First-principles data

Sr/Sn co-doped zinc-blende GaN (8.33% Sr and 8.33% Sn, as fractions of cation sites), zero pressure, one Ga40Sr4Sn4N48 SQS by r²SCAN (remark: not checked against measurements) => a 4.619 Å
Hf-substituted anatase TiO2 (1 Hf on Ti sites per 8 formula units), (001) thin film, -2% in-plane biaxial strain, P-4, ideal anatase cell setting with a ≤ b by LDA (remark: not checked against measurements) => lattice constant a 3.692 Å, unit-cell edge length b 3.692 Å, unit cell parameter c 9.920 Å, cell volume per formula unit 33.80 Å³
polar orthorhombic (Pca21) Hf0.5Zr0.5O2 with Ga on 6.25% of the cation sites and compensating vacancies on 1.56% of the O sites, (001) layer biaxially strained by -1%, one Hf15Zr15Ga2O63 quasirandom cell, no configurational averaging by GGA-PBEsol (remark: not checked against measurements) => a 5.183 Å, cell parameter b 4.973 Å, c lattice parameter 5.086 Å
Y-doped wurtzite Al0.67Sc0.33N with Y on 16.7% of cation sites, (0001) layer biaxially strained by -3%, one Al24Sc16Y8N48 quasirandom cell, no configurational averaging by GGA-PBEsol (remark: not checked against measurements) => a 3.310 Å, c lattice parameter 5.194 Å
polar orthorhombic (Pca21) HfO2 with Sc on 6.25% of the cation sites and compensating vacancies on 1.56% of the O sites, (001) layer biaxially strained by +2%, one Hf30Sc2O63 quasirandom cell, no configurational averaging by LDA (remark: not checked against measurements) => a 5.278 Å, cell parameter b 5.076 Å, c lattice parameter 4.945 Å
perovskite SrTiO3:Ga,Nb (1 Ga_Ti + 1 Nb_Ti per 4 f.u.), most favorable arrangement found, cell and ions relaxed, space group P4, referred to pseudo-cubic axes a ≤ b ≤ c by r²SCAN+rVV10 (remark: not checked against measurements) => lattice constant a 3.897 Å, unit-cell edge length b 3.897 Å, unit cell parameter c 3.951 Å, cell volume per formula unit 60.01 Å³, avg. ∠M–X–M (X = anion linking MX₆ octahedra) 172.1 degrees
wurtzite AlN carrying Hf on the cation sublattice at 2.08% site occupancy and C on the anion sublattice at 2.08% site occupancy, zero pressure, one Al47HfCN47 SQS by GGA-PBEsol (remark: not checked against measurements) => a 3.131 Å, c lattice parameter 4.974 Å
zinc blende Al0.67Sc0.33N with Lu on 16.7% of the cation sites, stress-free, one quasi-random Al24Sc16Lu8N48 cell by r²SCAN+rVV10 (remark: not checked against measurements) => a 4.650 Å